DFT results

[HSE06] RuCo2IrSi4 [#47]: calculated band gap = 0.00 eV
[PBEsol] Bi2CaLi2Na2 [#166]: calculated band gap = 0.43 eV